amorphous mixed oxide of indium, gallium and zinc in the atomic proportions 1:2:1, O atom (neighbours Zn at 1.94 Å (which has 4 O), Ga at 1.99 Å (4 O), In at 2.10 Å (4 O), Zn at 2.11 Å (5 O); 2.41 Å from the defect) at an O vacancy (charge +2; the missing O was bonded to 1 In, 1 Ga and 1 Zn; nearest metals Zn at 2.5 Å, In at 2.8 Å, Ga at 2.9 Å, Ga at 3.2 Å and Zn at 3.3 Å) by LAK on r²SCAN geometries (remark: such values missed their lab check; a learned potential made the glass; the sign means little, as η is near 1) -> nuclear quadrupole coupling constant C_Q of ¹⁷O 1.75 MHz, quadrupolar asymmetry parameter ηQ 0.81